Relaxed structures from a DFT study of an ordered monolayer of the sulfonic acid C18H38O3S (R-SO3H → RSO3* + ½ H2, R = octadecyl) on bare Ta(110)

They can include metastable forms, forms that only their symmetry keeps from distorting, and reference structures, such as a clean host or a free molecule. Many lattices were held, and may come from another functional. Learned potentials proposed many of the starting structures, and made any amorphous part.

A slab (36 C, 74 H, 6 O, 2 S and 20 Ta atoms), relaxed in rev-vdW-DF2 with the first 10 atoms held:
138
Lattice="6.6556 5.3786 0 -3.8032 2.6893 0 0 0 54" pbc="T T F"
Ta -1.902 1.345 1
Ta 0.951 1.345 1
Ta 0 4.034 1
Ta 2.852 4.034 1
Ta 1.902 6.723 1
Ta 0 0 3.329
Ta -0.951 2.689 3.329
Ta 1.902 2.689 3.329
Ta 0.951 5.379 3.329
Ta 3.803 5.379 3.329
Ta 0.959 1.361 5.624
Ta 2.845 4.027 5.637
Ta 0.007 4.055 5.63
Ta 1.895 6.704 5.621
Ta 4.756 6.719 5.636
Ta -0.988 2.767 7.943
Ta 2.872 8.032 7.868
Ta 3.817 5.333 7.969
Ta 1.917 2.701 8.074
Ta 0.937 5.383 8.065
O -0.111 0.117 10.075
O -1.207 2.33 10.074
O 1.658 2.853 10.235
O 4.097 5.643 10.208
O 1.277 5.28 10.267
S -1.264 0.924 10.54
S 1.274 4.026 11.093
O 0.047 3.858 11.842
H 3.482 4.383 11.863
C -1.008 0.955 12.301
H 0.08 1.128 12.336
C 2.545 4.097 12.357
H -1.756 2.95 12.611
H 5.46 5.3 12.634
H 2.632 3.043 12.673
H 2.122 6.061 13.141
C -1.714 1.999 13.159
H 3.915 7.065 13.4
C 2.119 5.016 13.499
H 1.075 4.786 13.773
H 0.163 2.396 14.118
C -0.873 2.164 14.432
H 4.058 5.057 14.5
C 2.993 4.895 14.749
H -1.328 4.223 14.916
H -0.818 1.191 14.961
H 2.931 3.86 15.14
C -1.321 3.236 15.42
H 2.571 6.909 15.408
H -2.36 3.052 15.751
C 2.565 5.886 15.834
H 1.512 5.688 16.117
H 0.647 3.463 16.286
C -0.389 3.273 16.633
H 4.498 6.038 16.791
H -0.364 2.265 17.095
C 3.445 5.862 17.082
H 3.051 2.624 17.265
H 3.424 4.849 17.53
C -0.756 4.297 17.705
H 3.026 7.9 17.68
H -1.794 4.122 18.048
C 3.034 6.89 18.136
H 1.992 6.698 18.457
H 1.23 4.434 18.555
C 0.194 4.256 18.903
H -1.661 1.704 19.03
H 0.196 3.233 19.331
C 3.953 6.894 19.356
H 3.652 3.595 19.579
H 3.963 5.883 19.809
H 0.703 0.863 19.979
C -0.152 5.26 20.003
H 2.615 2.393 20.352
C -3.091 2.537 20.424
H 1.839 5.382 20.844
H 2.526 7.726 20.759
C 0.804 5.205 21.195
H -1.116 2.706 21.293
C -2.154 2.518 21.631
H 0.804 4.179 21.616
H 4.266 4.54 21.88
H 4.511 6.878 22.067
H 1.276 1.858 22.287
C 4.264 3.514 22.3
H 3.228 3.337 22.649
C -2.524 3.526 22.717
H 0.241 0.651 23.056
H 2.453 6.317 23.143
C 1.416 6.143 23.491
H -0.544 3.667 23.579
C -1.581 3.484 23.918
H 1.411 5.117 23.912
H 4.892 5.48 24.18
H -1.579 2.461 24.345
H 1.867 2.82 24.592
C 4.879 4.453 24.597
H 3.841 4.283 24.941
C 1.86 1.795 25.014
H 0.82 1.616 25.348
H 3.065 7.237 25.45
C 2.025 7.069 25.793
H 0.037 4.593 25.883
C -1.005 4.425 26.218
H 2.009 6.041 26.208
H -1.13 1.027 26.496
H -1.021 3.401 26.642
H 2.482 3.766 26.898
C 5.493 5.375 26.904
H 4.449 5.218 27.237
C 2.446 2.739 27.314
H 1.398 2.581 27.633
H -2.983 2.731 27.772
C 6.43 5.274 28.107
H 0.613 5.49 28.214
C -0.437 5.339 28.531
H 2.586 6.933 28.513
H -0.481 1.921 28.826
H -0.481 4.311 28.941
C -0.546 0.888 29.223
H 3.096 4.679 29.238
H 5.058 6.134 29.544
C 3.018 3.647 29.635
H 1.958 3.518 29.925
H -2.377 3.572 30.105
C 0.378 0.753 30.434
H 1.16 6.311 30.579
H 3.162 7.788 30.825
C 3.903 3.512 30.874
H 0.132 2.784 31.194
H 0.002 5.176 31.276
C 0.062 1.744 31.554
H 3.676 5.557 31.599
H -0.96 1.596 31.94
C 3.564 4.524 31.968
H 2.522 4.407 32.309
H 0.759 1.634 32.399
H 4.22 4.41 32.845

A slab (36 C, 74 H, 6 O, 2 S and 20 Ta atoms), relaxed in rev-vdW-DF2 with the first 10 atoms held:
138
Lattice="6.6556 5.3786 0 -3.8032 2.6893 0 0 0 54" pbc="T T F"
Ta -1.902 1.345 1
Ta 0.951 1.345 1
Ta 0 4.034 1
Ta 2.852 4.034 1
Ta 1.902 6.723 1
Ta 0 0 3.329
Ta -0.951 2.689 3.329
Ta 1.902 2.689 3.329
Ta 0.951 5.379 3.329
Ta 3.803 5.379 3.329
Ta -1.901 1.349 5.645
Ta 0.012 4.047 5.601
Ta 2.834 4.013 5.599
Ta 0.947 1.327 5.682
Ta 1.903 6.733 5.664
Ta -0.873 2.738 7.82
Ta 3.72 5.373 7.807
Ta 1.934 2.711 8.038
Ta 0.952 5.324 8.039
Ta 2.841 7.994 8.088
O 4.875 5.624 9.684
O -0.775 2.421 10.125
O 2.109 2.503 10.246
O 0.748 5.516 10.183
O 3.434 7.517 10.371
S -1.888 1.527 10.508
S 3.309 2.981 11.004
O 3.132 4.298 11.582
H -0.094 3.563 11.953
H 5.331 5.336 12.102
C 5.054 6.395 12.209
C -0.219 4.566 12.384
H -0.708 1.58 12.524
H 2.955 6.24 12.682
H 0.76 4.893 12.779
H 1.534 1.598 13.001
C 3.885 6.558 13.176
C -1.324 4.67 13.43
H -2.889 2.236 13.468
H 2.307 3.045 13.673
H 4.282 4.64 14.066
C 4.138 5.683 14.408
H -0.785 2.843 14.479
C -0.98 3.907 14.711
H 5.091 5.982 14.89
H 2.074 5.378 14.978
H -0.03 4.301 15.125
H 0.769 0.961 15.348
C 3.019 5.72 15.446
C -2.073 4.001 15.777
H 2.837 6.763 15.77
H 1.568 2.373 16.048
H 3.51 3.81 16.34
H -1.573 2.134 16.747
C 3.333 4.854 16.667
C -1.756 3.189 17.031
H 4.29 5.191 17.113
H 1.293 4.513 17.309
H -0.804 3.549 17.47
H -0.005 0.203 17.655
C 2.248 4.873 17.743
C -2.852 3.241 18.095
H 2.059 5.918 18.059
H 0.777 1.602 18.398
H 2.791 2.983 18.647
C 2.603 4.027 18.965
H 4.31 6.73 19.017
C -2.524 2.399 19.327
H 3.562 4.387 19.39
H 0.575 3.675 19.636
H -1.567 2.749 19.763
H 5.894 4.765 19.971
C 1.533 4.041 20.056
H 1.342 5.085 20.371
C 3.048 7.811 20.402
H 0.013 0.79 20.712
H 2.092 2.157 20.963
C 1.903 3.201 21.278
H 3.58 5.923 21.32
C 3.396 6.97 21.63
H 2.863 3.566 21.694
H -0.12 2.849 21.96
H -2.301 1.95 22.056
H 1.366 6.631 22.296
C 0.84 3.218 22.375
H 0.648 4.263 22.687
C 2.324 6.998 22.716
H 5.939 5.356 23.023
H 1.41 1.338 23.285
C 1.216 2.382 23.598
H 2.88 5.12 23.638
C 2.689 6.166 23.945
H 2.174 2.753 24.013
H -0.803 2.017 24.286
H 3.647 6.535 24.363
H 0.665 5.816 24.623
C 0.154 2.394 24.698
H -0.043 3.438 25.008
C 1.622 6.189 25.038
H 5.232 4.546 25.343
H -3.06 3.21 25.61
C 0.54 1.564 25.922
H 2.195 4.316 25.959
H 1.496 1.945 26.333
C 1.998 5.362 26.266
H -1.473 1.177 26.618
H 2.954 5.739 26.68
C -0.518 1.569 27.024
H -0.02 4.99 26.953
H -0.727 2.612 27.33
C 0.934 5.377 27.362
H 4.534 3.734 27.663
H 2.949 7.776 27.943
C -0.116 0.75 28.251
H 1.535 3.517 28.294
C 1.326 4.562 28.594
H 0.838 1.145 28.653
H 2.279 4.955 28.999
H 4.537 5.72 28.966
H -0.678 4.159 29.303
C 5.49 6.125 29.362
H -1.385 1.788 29.666
C 0.27 4.576 29.697
H 0.044 5.622 29.976
H 2.334 6.966 30.275
C 5.913 5.314 30.586
H 0.92 2.754 30.66
C 0.685 3.796 30.944
H 0.207 0.344 30.979
H 1.628 4.221 31.337
H 3.91 4.888 31.339
H -1.323 3.371 31.683
C 4.866 5.304 31.699
C -0.376 3.808 32.043
H 4.665 6.323 32.066
H -0.592 4.836 32.374
H 5.192 4.696 32.558
H -0.055 3.23 32.924

A slab (36 C, 74 H, 6 O, 2 S and 20 Ta atoms), relaxed in rev-vdW-DF2 with the first 10 atoms held:
138
Lattice="6.6556 5.3786 0 -3.8032 2.6893 0 0 0 54" pbc="T T F"
Ta -1.902 1.345 1
Ta 0.951 1.345 1
Ta 0 4.034 1
Ta 2.852 4.034 1
Ta 1.902 6.723 1
Ta 0 0 3.329
Ta -0.951 2.689 3.329
Ta 1.902 2.689 3.329
Ta 0.951 5.379 3.329
Ta 3.803 5.379 3.329
Ta -1.894 1.362 5.625
Ta 0.958 1.364 5.63
Ta -0.008 4.026 5.638
Ta 2.844 4.012 5.621
Ta 1.902 6.719 5.636
Ta -0.038 0.078 7.941
Ta 3.816 5.34 7.868
Ta 0.974 5.328 7.97
Ta -0.93 2.703 8.073
Ta 1.884 2.69 8.065
O 3.698 5.494 10.069
O 2.601 7.707 10.076
O -1.197 2.85 10.232
O 1.251 5.641 10.209
O 2.233 2.588 10.266
S 2.545 6.3 10.539
S -1.577 4.023 11.092
O 0.999 1.166 11.842
H 0.63 4.384 11.864
C 2.809 6.325 12.299
H 3.896 6.507 12.331
C -0.306 4.089 12.356
H 2.632 5.288 12.628
H 5.857 5.625 12.63
H -0.213 3.033 12.663
H 3.061 3.354 13.159
C 2.099 7.357 13.168
H 4.877 4.35 13.405
C -0.736 4.994 13.506
H 2.026 2.065 13.78
H -2.683 2.381 14.132
C 2.94 7.512 14.442
H 1.205 5.043 14.502
C 0.142 4.867 14.752
H -0.391 1.491 14.959
H 3.006 6.532 14.956
H 0.09 3.827 15.131
C -0.373 0.496 15.446
H 3.506 4.18 15.438
H 5.246 5.673 15.775
C 3.511 3.15 15.85
H 2.461 2.939 16.132
H -2.21 3.414 16.317
C 0.558 0.524 16.661
H 1.642 5.994 16.806
C 0.59 5.806 17.096
H 3.442 7.579 17.111
H 0.18 2.555 17.313
H 0.578 4.788 17.531
C 0.183 1.534 17.743
H 3.965 5.146 17.719
H -0.853 1.348 18.084
C 3.977 4.13 18.163
H 2.934 3.93 18.479
H -1.634 4.358 18.597
C 1.132 1.488 18.942
H 2.131 7.004 19.063
H -2.668 3.151 19.363
C 4.893 4.122 19.385
H 0.789 3.51 19.633
H 1.098 5.797 19.83
C 0.784 2.483 20.049
H 4.491 6.155 20.019
H -0.253 2.306 20.393
C 4.501 5.137 20.458
H 3.462 4.943 20.789
H 2.774 2.595 20.897
C 1.737 2.417 21.243
H 6.473 5.304 21.334
H -2.069 4.078 21.657
C 5.434 5.114 21.668
H 1.401 4.437 21.945
H 1.639 6.783 22.101
H -1.598 1.762 22.334
C 1.394 3.408 22.356
H 0.357 3.232 22.7
C 5.059 6.116 22.758
H 4.02 5.928 23.091
H 3.384 3.509 23.204
C 2.347 3.332 23.549
H 0.381 0.872 23.628
C -0.658 0.687 23.962
H 2.34 2.301 23.956
H 2.023 5.35 24.265
H 5.998 5.039 24.38
H -1.012 2.707 24.658
C 2.009 4.318 24.669
H 0.971 4.144 25.011
C -1.021 1.677 25.068
H -2.062 1.495 25.399
H 4 4.396 25.52
H 0.958 1.777 25.942
C 2.96 4.226 25.862
C -0.084 1.6 26.272
H 2.944 3.192 26.261
H 2.662 6.241 26.598
H -0.099 0.569 26.679
H -0.407 3.618 26.989
C 2.63 5.204 26.99
H 1.588 5.043 27.325
C -0.439 2.584 27.386
H -1.487 2.417 27.703
H 4.618 5.243 27.85
C 3.575 5.084 28.186
H 1.531 2.639 28.287
C 0.481 2.476 28.601
H 3.538 4.046 28.573
H 3.307 7.095 28.947
H 0.443 1.44 28.992
H 0.198 4.489 29.348
C 3.257 6.054 29.325
C 0.127 3.449 29.726
H 2.211 5.905 29.655
H -0.931 3.307 30.015
H 5.24 6.052 30.184
C 4.197 5.905 30.522
H 2.074 3.426 30.667
H 4.146 4.863 30.893
C 1.015 3.297 30.961
H 0.931 2.261 31.339
H -2.726 2.539 31.326
H 0.77 5.323 31.737
C 3.883 6.869 31.666
C 0.666 4.279 32.079
H 2.871 6.696 32.066
H -0.376 4.145 32.413
H 4.597 6.754 32.498
H 1.32 4.147 32.955

A slab (18 C, 37 H, 3 O, 1 S and 12 Ta atoms), relaxed in rev-vdW-DF2 with the first 6 atoms held:
71
Lattice="4.754 2.6893 0 -3.8032 2.6893 0 0 0 54" pbc="T T F"
Ta -1.902 1.345 1
Ta 0.951 1.345 1
Ta 0 4.034 1
Ta 0 0 3.329
Ta -0.951 2.689 3.329
Ta 1.902 2.689 3.329
Ta 0.952 1.349 5.638
Ta 2.847 4.028 5.625
Ta -0.001 4.035 5.659
Ta 1.894 2.71 7.948
Ta 0.002 0.006 7.999
Ta -0.971 2.669 7.979
O 2.035 2.567 10.25
O -0.747 3.008 10.184
O 0.693 5.079 10.237
S -0.595 4.43 10.611
H -1.848 2.603 12.415
C -0.557 4.325 12.392
H 0.395 3.813 12.614
H 1.118 1.43 12.753
H 3.314 2.674 12.76
C -1.753 3.561 12.957
C -1.584 3.304 14.457
H 1.935 4.218 14.483
H -0.622 2.782 14.626
H 0.127 0.315 14.948
H 2.3 1.577 15.001
C -2.713 2.469 15.062
C -2.481 2.127 16.534
H 1.025 3.048 16.536
H -1.514 1.594 16.634
H -2.368 3.063 17.118
C 1.163 3.963 17.147
H 0.201 4.51 17.09
H 0.171 1.802 18.578
H 2.397 3.008 18.646
C 1.436 3.559 18.596
C 0.329 2.701 19.208
H -0.628 3.259 19.177
H 1.582 4.469 19.212
H -0.663 0.516 20.614
C 0.616 2.263 20.644
H 1.571 1.701 20.671
H -1.446 1.972 21.236
C -0.493 1.405 21.253
H 0.779 3.159 21.276
C -0.197 0.951 22.683
H 3.274 1.895 22.653
H -3.048 3.073 22.697
H -0.025 1.839 23.322
C 3.448 2.782 23.293
H 2.496 3.35 23.283
C 3.751 2.325 24.72
H -1.337 3.27 24.695
H 0.9 4.447 24.73
H 1.694 2.037 25.33
C -1.159 4.157 25.335
H 3.926 3.213 25.36
H -2.125 1.949 26.756
H 0.102 3.132 26.766
C -0.849 3.701 26.761
H 0.896 0.72 27.369
H 3.135 1.9 27.398
C -1.953 2.846 27.385
H -0.693 1.849 28.831
C -1.648 2.409 28.819
H 1.822 3.331 28.835
H -1.48 3.305 29.444
C 1.999 4.242 29.432
H 1.045 4.796 29.474
H 2.249 3.929 30.458

A slab (18 C, 37 H, 3 O, 1 S and 12 Ta atoms), relaxed in rev-vdW-DF2 with the first 6 atoms held:
71
Lattice="4.754 2.6893 0 -3.8032 2.6893 0 0 0 54" pbc="T T F"
Ta -1.902 1.345 1
Ta 0.951 1.345 1
Ta 0 4.034 1
Ta 0 0 3.329
Ta -0.951 2.689 3.329
Ta 1.902 2.689 3.329
Ta -1.899 1.347 5.629
Ta 0.002 4.033 5.637
Ta 0.953 1.344 5.658
Ta 0.004 0.003 8.007
Ta -0.94 2.673 7.955
Ta 1.915 2.701 7.99
O 0.266 0.298 10.247
O 1.721 2.363 10.234
O -1.076 2.794 10.202
S 1.565 0.93 10.613
C -2.195 3.596 12.395
H -0.042 3.753 12.377
H 0.715 1.457 12.737
H -2.319 2.532 12.659
H 2.937 2.572 12.773
C -0.891 4.17 12.949
C -0.738 3.848 14.437
H 1.423 3.941 14.448
H -0.803 2.75 14.577
H 2.215 1.584 15.006
H 4.443 2.756 14.953
C 0.577 4.342 15.042
C 0.75 3.932 16.504
H 2.914 3.988 16.502
H 0.665 2.83 16.584
H -2.597 2.795 17.06
H -0.088 4.34 17.104
C 2.077 4.38 17.115
H -0.331 1.297 18.558
H 2.179 2.823 18.615
C 2.259 3.928 18.563
H -1.091 2.784 19.135
C -1.167 1.679 19.178
H 1.422 4.315 19.178
C -0.982 1.213 20.621
H 1.183 1.265 20.61
H 3.691 2.797 20.663
H -1.815 1.597 21.242
C 0.35 1.647 21.233
H 0.429 2.752 21.194
C 0.538 1.176 22.674
H -3.337 2.759 22.712
H -1.1 3.935 22.668
H -0.299 1.55 23.296
C 1.865 1.618 23.29
H 1.934 2.724 23.257
C -1.752 3.832 24.73
H 0.414 3.912 24.735
H -1.819 2.725 24.764
H 3.438 2.695 25.324
H 1.211 1.511 25.35
C -0.429 4.278 25.354
H -0.304 2.693 26.823
C -0.249 3.8 26.794
H 1.915 3.905 26.822
H -3.642 2.678 27.402
H -1.1 4.157 27.406
C 1.061 4.261 27.432
H -1.339 1.241 28.943
H 1.203 2.681 28.902
C 1.237 3.788 28.876
C -2.218 1.592 29.51
H -2.18 2.694 29.525
H 0.375 4.129 29.478
H 2.642 3.929 30.548

A slab (18 C, 37 H, 3 O, 1 S and 12 Ta atoms), relaxed in rev-vdW-DF2 with the first 6 atoms held:
71
Lattice="4.754 2.6893 0 -3.8032 2.6893 0 0 0 54" pbc="T T F"
Ta -1.902 1.345 1
Ta 0.951 1.345 1
Ta 0 4.034 1
Ta 0 0 3.329
Ta -0.951 2.689 3.329
Ta 1.902 2.689 3.329
Ta 0.951 1.343 5.631
Ta 0.002 4.034 5.634
Ta 2.853 4.032 5.658
Ta -3.787 2.684 7.948
Ta -0.947 2.688 7.996
Ta 1.899 2.68 7.998
O -1.134 2.349 10.245
O 4.624 2.781 10.199
O 2.158 2.977 10.232
S 3.459 3.602 10.609
C 3.493 3.568 12.391
H 0.268 4.177 12.362
H -0.302 1.356 12.657
H -2.082 1.531 12.733
H 2.376 1.753 12.771
C 3.396 2.145 12.941
H 0.601 2.726 14.415
C -0.042 4.79 14.426
H 0.97 5.222 14.562
H -1.077 2.95 14.927
H 3.078 2.753 15.005
C -0.06 3.381 15.017
H 1.06 1.282 16.45
C 0.389 3.339 16.478
H 1.4 3.786 16.559
H -0.601 1.488 17.014
C 0.413 1.932 17.072
H -0.273 3.986 17.087
C 0.904 1.896 18.519
H -2.219 2.53 18.487
H 1.916 2.344 18.573
H 0.258 2.543 19.144
H 4.681 2.731 19.066
C -2.863 3.178 19.114
H 3.069 3.776 20.527
C -2.362 3.144 20.557
H -1.348 3.591 20.605
H 1.415 3.983 21.111
H 0.8 1.104 21.185
C -2.325 1.738 21.155
C -1.82 1.706 22.597
H -0.805 2.15 22.641
H 3.607 2.337 22.571
H -2.458 2.359 23.224
H 1.953 2.549 23.156
C 2.969 2.991 23.198
C 3.475 2.963 24.639
H 0.33 3.588 24.623
H -0.262 0.713 24.681
H -1.321 3.816 25.21
C -0.302 4.251 25.248
H 2.84 3.622 25.263
H 0.839 2.156 26.694
C 0.204 4.228 26.689
H 1.227 4.653 26.726
H 3.382 2.211 27.307
H -0.812 2.407 27.268
C 0.211 2.832 27.31
C 0.709 2.809 28.755
H 1.737 3.218 28.791
H -2.499 3.398 28.785
H -0.34 1.005 29.389
C 0.686 1.411 29.369
H 0.091 3.494 29.364
H 1.064 1.412 30.403

A slab (36 C, 74 H, 6 O, 2 S and 28 Ta atoms), relaxed in rev-vdW-DF2 with the first 14 atoms held:
146
Lattice="-9.5081 2.6893 0 -0.9508 -5.3786 0 0 0 54" pbc="T T F"
Ta -2.852 -4.034 1
Ta -9.508 -1.345 1
Ta -6.656 -1.345 1
Ta -3.803 -1.345 1
Ta -0.951 -1.345 1
Ta -7.606 1.345 1
Ta -4.754 1.345 1
Ta -7.606 -2.689 3.329
Ta -4.754 -2.689 3.329
Ta -1.902 -2.689 3.329
Ta -8.557 0 3.329
Ta -5.705 0 3.329
Ta -2.852 0 3.329
Ta 0 0 3.329
Ta -5.685 -4.027 5.619
Ta -2.834 -4.035 5.649
Ta -6.679 -1.364 5.632
Ta -7.621 1.354 5.638
Ta -3.791 -1.351 5.674
Ta -0.96 -1.35 5.659
Ta -9.52 -1.339 5.678
Ta -5.715 0.012 7.708
Ta -7.58 -2.756 8.021
Ta -4.749 -2.706 8.046
Ta -1.922 -2.698 8.001
Ta -8.539 0.041 8.011
Ta -2.844 0.006 8.012
Ta -0.007 -0.018 7.994
O -7.72 -2.571 10.239
O -8.775 -0.331 10.162
O -3.139 -0.28 10.211
O -2.095 -2.532 10.309
O -10.192 -2.396 10.304
O -4.568 -2.339 10.266
S -8.897 -1.747 10.625
S -3.273 -1.702 10.651
H -7.131 -0.245 11.934
H -1.827 -0.021 12.275
C -8.793 -1.56 12.39
C -3.322 -1.565 12.434
H -4.246 -0.997 12.632
H -9.665 -0.937 12.646
H -8.925 -2.558 12.837
H -3.444 -2.588 12.829
C -7.471 -0.877 12.773
H -6.692 -1.645 12.923
H -1.222 -1.524 12.974
C -2.088 -0.837 12.972
H -5.979 1.309 13.494
H -8.433 0.735 13.826
C -7.624 0 14.014
H -1.776 -4.108 14.068
H -3.198 0.419 14.334
C -2.317 -0.25 14.369
C -6.343 0.748 14.379
H -5.549 0.017 14.624
C -2.057 -4.833 14.856
H -7.959 -0.604 14.877
H -0.236 -0.133 14.966
H -5.813 -2.37 15.121
H -2.564 -1.05 15.095
H -8.269 -2.936 15.305
C -6.535 1.7 15.559
H -0.731 -2.616 15.745
H -3.133 -3.378 16.036
C -6.213 -2.945 15.981
C -2.277 -4.069 16.161
H -5.434 -3.688 16.238
H -6.929 1.133 16.424
C -1.043 -3.27 16.584
H -9.706 -1.277 16.755
H -4.753 -0.699 16.766
H -7.215 -1.27 16.917
H -2.564 -4.77 16.968
C -6.431 -2.01 17.17
H -9.187 1.694 17.385
H -2.087 -1.704 17.65
C -5.169 -1.275 17.617
C -1.253 -2.411 17.831
H -4.393 -2.017 17.889
H -6.833 -2.594 18.021
C -9.515 1.065 18.236
H -8.683 0.359 18.429
H -3.727 0.974 18.411
H -6.185 0.403 18.53
H -1.576 -3.052 18.674
C -5.406 -0.337 18.799
H -9.081 -2.031 19.032
H -1.04 -0.026 19.265
C -4.148 0.398 19.259
C -0.217 -0.74 19.465
H -3.374 -0.344 19.535
H -5.822 -0.916 19.647
C -9.427 -2.653 19.881
H -3.658 -2.734 20.056
H -7.654 2.013 20.089
H -6.116 -3.3 20.167
H -0.559 -1.365 20.313
C -5.341 -4.042 20.44
H -8.042 -0.374 20.686
H -0.957 -3.735 20.891
C -4.081 -3.311 20.903
C -9.649 -1.763 21.104
H -3.309 -4.055 21.179
H -4.809 0.759 21.286
C -8.402 -0.99 21.533
H -2.638 -1.064 21.711
H -7.586 -1.706 21.755
H -5.095 -1.628 21.809
H -10.004 -2.384 21.949
C -4.323 -2.373 22.084
H -7.019 1.289 22.338
H -9.444 0.626 22.525
C -3.064 -1.644 22.554
C -8.632 -0.093 22.749
H -2.293 -2.389 22.83
H -4.748 -2.95 22.928
C -7.384 0.675 23.185
H -2.581 -4.773 23.379
H -6.573 -0.045 23.407
H -4.091 0.03 23.461
H -8.997 -0.708 23.594
C -3.314 -0.71 23.738
H -6.941 -2.43 23.985
C -2.065 0.028 24.219
H -8.416 2.298 24.177
C -7.609 1.575 24.401
H -1.293 -0.71 24.512
H -3.736 -1.293 24.578
C -7.304 -3.046 24.832
H -6.496 -3.771 25.048
H -4.048 -3.666 25.09
H -1.563 -3.108 25.076
H -7.976 0.962 25.248
C -3.287 -4.409 25.393
H -5.878 -0.762 25.647
H -8.319 -1.425 25.84
C -2.033 -3.689 25.888
C -7.512 -2.15 26.054
H -2.787 0.392 26.222
H -1.284 -4.41 26.256
C -6.245 -1.402 26.467
H -2.26 -2.992 26.71
H -5.436 -2.106 26.724
H -7.873 -2.767 26.898
H -6.418 -0.757 27.343

A slab (36 C, 74 H, 6 O, 2 S and 28 Ta atoms), relaxed in rev-vdW-DF2 with the first 14 atoms held:
146
Lattice="8.5572 8.0679 0 -3.8032 2.6893 0 0 0 54" pbc="T T F"
Ta -1.902 1.345 1
Ta 0.951 1.345 1
Ta 0 4.034 1
Ta 2.852 4.034 1
Ta 1.902 6.723 1
Ta 4.754 6.723 1
Ta 3.803 9.412 1
Ta 0 0 3.329
Ta -0.951 2.689 3.329
Ta 1.902 2.689 3.329
Ta 0.951 5.379 3.329
Ta 3.803 5.379 3.329
Ta 2.852 8.068 3.329
Ta 5.705 8.068 3.329
Ta -1.895 1.36 5.622
Ta -0.002 4.036 5.648
Ta 2.854 4.031 5.622
Ta 4.749 6.714 5.614
Ta 3.794 9.418 5.625
Ta 0.942 1.34 5.672
Ta 1.906 6.721 5.675
Ta 5.705 8.068 7.766
Ta 3.835 5.359 7.942
Ta -0.963 2.673 7.982
Ta 1.917 2.694 7.974
Ta 0.959 5.379 8.018
Ta 8.499 8.03 8.071
Ta 2.887 8.116 8.074
O 1.677 2.389 10.204
O -1.117 2.825 10.231
O 3.739 5.436 10.154
O 2.72 7.692 10.228
O 0.226 0.331 10.255
O 1.291 5.634 10.358
S -2.281 3.657 10.622
S 2.605 6.259 10.641
H 5.016 6.484 12.044
H 4.223 8.032 12.329
C -2.271 3.699 12.404
H -0.128 3.92 12.425
C 2.891 6.331 12.407
H 2.795 2.746 12.58
H 0.608 1.533 12.701
H -2.342 2.645 12.721
C 4.256 6.982 12.672
H 2.849 5.286 12.757
C -1.007 4.382 12.913
H 2.053 6.892 12.852
H 6.802 7.012 13.728
H 6.061 8.582 14.048
C 4.677 6.919 14.142
H 1.285 4.448 14.32
C -0.857 4.302 14.431
C 6.065 7.524 14.378
H 4.679 5.864 14.486
H 0.473 5.998 14.563
H -0.886 3.243 14.757
H 3.934 7.44 14.776
H 2.093 2.111 14.932
C 0.459 4.934 14.876
H 4.849 10.172 15.461
H -0.611 1.007 15.771
C 6.517 7.445 15.838
H 2.895 4.926 16.086
C 7.914 8.015 16.094
H 6.492 6.388 16.17
C 0.757 4.846 16.368
H 2.15 6.499 16.385
H 5.784 7.975 16.478
H 0.723 3.786 16.691
C 2.126 5.436 16.7
H -0.032 5.366 16.946
H -1.884 2.565 17.23
H 1.22 1.468 17.543
C 8.336 7.918 17.563
H 4.65 5.368 17.812
C -2.63 3.094 17.855
H 4.49 9.547 17.883
H 3.949 6.959 18.129
C 2.517 5.336 18.17
H 7.593 8.448 18.191
C 3.911 5.897 18.446
H 2.478 4.276 18.491
H 1.772 5.867 18.793
H -0.09 2.999 19.011
C -2.232 2.979 19.328
H -0.786 4.591 19.332
H 2.662 8.503 19.542
H -2.284 1.915 19.637
C -0.838 3.526 19.636
C 4.332 5.79 19.909
H 5.771 7.406 19.864
H 0.823 0.818 19.952
H 4.29 4.729 20.227
C 5.729 6.344 20.179
H 3.596 6.322 20.545
H 1.699 3.429 20.781
C -0.441 3.403 21.109
H 0.998 5.019 21.102
H 4.48 8.94 21.294
H -0.488 2.338 21.415
C 0.953 3.955 21.41
C 6.146 6.231 21.643
H 7.589 7.844 21.615
H -1.188 3.927 21.736
C 3.739 9.47 21.925
H 2.297 7.857 21.955
H 5.408 6.76 22.277
H 3.498 3.884 22.542
C 1.358 3.839 22.88
H 2.783 5.468 22.864
H 6.283 9.382 23.063
H 1.322 2.775 23.188
C 2.749 4.404 23.173
H -2.979 2.904 23.373
C 4.144 9.353 23.394
H 0.611 4.358 23.511
H 4.099 8.289 23.702
C 5.536 9.909 23.688
H 7.201 7.189 24.022
H 1.491 7.057 24.315
C 3.154 4.291 24.642
H 4.558 5.939 24.649
H -0.483 1.789 24.818
H 3.131 3.225 24.947
C 4.535 4.871 24.947
H -1.206 3.371 25.124
C 5.937 9.804 25.159
H 2.397 4.798 25.27
C -1.234 2.31 25.445
H 5.904 8.743 25.474
H 5.187 10.328 25.783
H 3.293 7.554 26.115
C 4.936 4.748 26.417
H 6.328 6.428 26.472
H 1.333 2.349 26.565
H 1.125 6.369 26.706
C 2.506 8.041 26.715
C -0.818 2.218 26.913
H 0.558 3.909 26.912
H 4.169 5.237 27.046
H -0.817 1.156 27.225
C 0.555 2.837 27.175
H -1.578 2.718 27.54
H 2.776 7.933 27.776
H 0.85 2.75 28.232
